Computed values

Compound	Case	Theory	Remark	Mean effective coordination number of Hf	Mean bond length of Hf [Å]	Mean Bader charge of Hf [e]	Mean change in the bond vectors far from the dopants [Å]
unsupported (1̄11) nanosheet comprising 6 cationic layers of m-ZrO₂ (P21/c)	bare, doped with 1 Hf for Zr per 44 Å² cell, dopants in the outermost cation layer	r2SCAN+rVV10	not checked against measurements	6.0	2.100	2.62	0.00